Computed values

clean Si(111)-2×2 with adatoms, reaction SiHCl3(g) → SiCl3* + H* (dissociative adsorption; SiCl3 goes to the Si rest atom and H to the Si adatom) at an adatom and the nearest rest atom (bare Si and bare Si), 1.54 nm² supercell by rev-vdW-DF2//r²SCAN+rVV10 (remark: not checked against measurements) => reactant adsorption energy (negative if bound) -0.47 eV, product energy relative to the isolated reactants -2.04 eV
α-cristobalite SiO₂(101) slab terminated by 4.9 single Si–OH groups per nm² of surface, etch step (*O)3Si(CH3) + HCl(g) → (*O)2SiCl(CH3) + *OH (HCl breaking the Si-O back bond), 1.63 nm² surface cell by HSE06-D3(BJ)//r²SCAN+rVV10 (remark: not checked against measurements) => reactant adsorption energy (negative if bound) -0.47 eV, ΔE (separated reactants → product) 0.16 eV, reaction energy E_rxn of product formation at the best site located, referenced to infinitely separated reactants 0.07 eV